Computed values

Task: estimate the MACE-MPA-0 (machine-learned potential) result for a (1 0 0)-oriented surface of ZnCdO2 in Pna2_1, orthorhombic (8.8-Å-thick slab).
Answer: γ_surf 0.71 J m⁻²

Task: estimate the r2SCAN result for a (1 1 0)-oriented surface of half-Heusler RuVSb (12.7-Å-thick slab).
Answer: CBM depth below vacuum 4.26 eV

Task: estimate the MACE-MPA-0 (machine-learned potential) result for Sr2ZnSeO6 in Fm-3m.
Answer: modulus of rigidity (Hill average) 71.18 GPa, aggregate Young's modulus Y (VRH) 180.3 GPa, C11 198.3 GPa, C12 94.23 GPa, C44 87.77 GPa and highest phonon frequency at q = 0 for the cell used in the calculation 650.3 cm⁻¹

Q: What does vdW-DF-cx give for a (11-20)-oriented surface of Sc2Te3 in R-3, rhombohedral (10.6-Å-thick slab)?
A: The theoretical smallest direct gap is 0.618 eV.

Task: estimate the PBEsol result for In2TeS in Pmn21.
Answer: ΔHf -0.36 eV per atom

Task: estimate the MGGAC result for a neutral V-on-P antisite in a sheet of VPO5 (28-atom cell).
Answer: VBM depth below vacuum 8.40 eV

Q: What does PBEsol give for a neutral Mo vacancy in YMo6Se8 in R-3 (30-atom cell, from the pure elements)?
A: The E_f is 2.38 eV.

Q: What does TM give for a (0 1 0)-oriented surface of Li2NaAsO4 in Pmn2_1, orthorhombic (10.4-Å-thick slab)?
A: The VBM depth below vacuum is 6.20 eV.